Crystal  System  Method  Remark  Result
a (001) superlattice of rutile TiO2 and ZrO2  7 and 1 cation planes in turn, stress-free, space group Pmna, the ideal rutile cell's axes a ≤ b  PBEsol on r2SCAN+rVV10 geometries  not checked against measurements  mean Born effective charge of Ti along a 6.01 e; mean Born effective charge of Ti along b 6.01 e; mean Born effective charge of Ti along c 7.26 e; mean Born effective charge of Zr along a 5.92 e; mean Born effective charge of Zr along b 5.92 e; mean Born effective charge of Zr along c 7.67 e
rutile TiO2 with 1 Zn_Ti and 1 V_O per 16-f.u. cell  lowest-energy configuration found, relaxed to zero stress, space group Cm, parent rutile axes with a ≤ b  PBEsol on r2SCAN+rVV10 geometries  not checked against measurements  mean Born effective charge of Ti along a 5.87 e; mean Born effective charge of Ti along b 5.87 e; mean Born effective charge of Ti along c 7.20 e; mean Born effective charge of Zn along a 2.52 e; mean Born effective charge of Zn along b 2.52 e; mean Born effective charge of Zn along c 2.39 e
rutile TiO2  (111) film strained 50% of the way to the lattice of RhO2, space group C2/m, the ideal rutile cell's axes a ≤ b  PBEsol on r2SCAN+rVV10 geometries  not checked against measurements; its symmetry isn't settled  mean Born effective charge of Ti along a 6.29 e; mean Born effective charge of Ti along b 6.29 e; mean Born effective charge of Ti along c 7.57 e; mean Born effective charge of O along a -3.15 e; mean Born effective charge of O along b -3.15 e; mean Born effective charge of O along c -3.78 e
anatase TiO2 co-doped with 1 Y on Ti and 1 Cl on O sites per 16 formula units  minimum-energy configuration among those sampled, fully optimized, Pm symmetry, axes as in undistorted anatase, ordered a ≤ b  PBEsol on r2SCAN+rVV10 geometries  not checked against measurements  mean Born effective charge of Ti along a 6.15 e; mean Born effective charge of Ti along b 6.09 e; mean Born effective charge of Ti along c 5.59 e; mean Born effective charge of Y along a 4.63 e; mean Born effective charge of Y along b 3.94 e; mean Born effective charge of Y along c 4.23 e
a (001) superlattice of rutile TiO2 and SnO2  3 and 3 cation planes in turn, stress-free, space group Amm2, the ideal rutile cell's axes a ≤ b  PBEsol on r2SCAN+rVV10 geometries  not checked against measurements  mean Born effective charge of Ti along a 5.95 e; mean Born effective charge of Ti along b 5.95 e; mean Born effective charge of Ti along c 5.93 e; mean Born effective charge of Sn along a 4.19 e; mean Born effective charge of Sn along b 4.19 e; mean Born effective charge of Sn along c 5.52 e
perovskite SrTiO3 with 3 Zr for Ti in 8 formula units  one quasi-random cell, stress-free, space group P1, pseudocubic axes a ≤ b ≤ c  PBEsol on r2SCAN+rVV10 geometries  not checked against measurements  mean Born effective charge of Ti along a 6.34 e; mean Born effective charge of Ti along b 6.35 e; mean Born effective charge of Ti along c 6.28 e; mean Born effective charge of O along a -2.93 e; mean Born effective charge of O along b -2.94 e; mean Born effective charge of O along c -2.99 e
rutile-phase TiO2  (101) film strained 50% of the way to the lattice of IrO2, space group P21/c, the ideal rutile cell's axes  PBEsol on r2SCAN+rVV10 geometries  not checked against measurements  mean Born effective charge of Ti along a 6.40 e; mean Born effective charge of Ti along b 6.24 e; mean Born effective charge of Ti along c 7.63 e; mean Born effective charge of O along a -3.20 e; mean Born effective charge of O along b -3.12 e; mean Born effective charge of O along c -3.82 e
perovskite BaTiO3 with 7 Sn for Ti in 8 formula units  one quasi-random cell, stress-free, space group Pm-3m, pseudocubic axes a ≤ b ≤ c  PBEsol on r2SCAN+rVV10 geometries  not checked against measurements  mean Born effective charge of Ti along a 6.01 e; mean Born effective charge of Ti along b 6.01 e; mean Born effective charge of Ti along c 6.01 e; mean Born effective charge of O along a -2.50 e; mean Born effective charge of O along b -2.50 e; mean Born effective charge of O along c -2.50 e
rutile TiO2  (001) film at -2% biaxial strain, space group P42/mnm, the ideal rutile cell's axes a ≤ b  PBEsol on r2SCAN+rVV10 geometries  not checked against measurements  mean Born effective charge of Ti along a 6.51 e; mean Born effective charge of Ti along b 6.51 e; mean Born effective charge of Ti along c 7.53 e; mean Born effective charge of O along a -3.25 e; mean Born effective charge of O along b -3.25 e; mean Born effective charge of O along c -3.77 e
rutile TiO2 with 2 Sc_Ti and 1 V_O per 8-f.u. cell  lowest-energy config. found, stress = 0, s.g. Imm2, ideal-rutile axes a ≤ b  PBEsol on r2SCAN+rVV10 geometries  not checked against measurements  mean Born effective charge of Ti along a 5.36 e; mean Born effective charge of Ti along b 5.36 e; mean Born effective charge of Ti along c 6.15 e; mean Born effective charge of Sc along a 4.18 e; mean Born effective charge of Sc along b 4.18 e; mean Born effective charge of Sc along c 4.96 e
perovskite-phase SrTiO3 with Ca occupying 3 of the Sr sites in 8 formula units  one quasi-random supercell, stress: none, space group: Pm, pseudocubic axes: a ≤ b ≤ c  PBEsol on r2SCAN+rVV10 geometries  not checked against measurements  mean Born effective charge of Ti along a 7.06 e; mean Born effective charge of Ti along b 6.98 e; mean Born effective charge of Ti along c 6.72 e; mean Born effective charge of O along a -3.18 e; mean Born effective charge of O along b -3.17 e; mean Born effective charge of O along c -3.08 e
oxygen-deficient Al-doped rutile TiO2 (4 Ti-site Al and 2 O vacancies in 8 f.u.)  space group P1, lowest-energy configuration sampled, fully relaxed at zero pressure, a ≤ b in the parent rutile frame  PBEsol on r2SCAN+rVV10 geometries  not checked against measurements; the rutile cell is probably only metastable  mean Born effective charge of Ti along a 5.15 e; mean Born effective charge of Ti along b 5.18 e; mean Born effective charge of Ti along c 5.70 e; mean Born effective charge of Al along a 3.04 e; mean Born effective charge of Al along b 3.09 e; mean Born effective charge of Al along c 3.34 e
perovskite SrTiO3 with 1 Hf for Ti in 4 formula units  (001) film at +2% biaxial strain, space group P1, pseudocubic axes a ≤ b  PBEsol on r2SCAN+rVV10 geometries  not checked against measurements; for one orientation of the dopants  mean Born effective charge of Ti along a 5.91 e; mean Born effective charge of Ti along b 5.91 e; mean Born effective charge of Ti along c 6.65 e; mean Born effective charge of O along a -2.86 e; mean Born effective charge of O along b -2.87 e; mean Born effective charge of O along c -3.03 e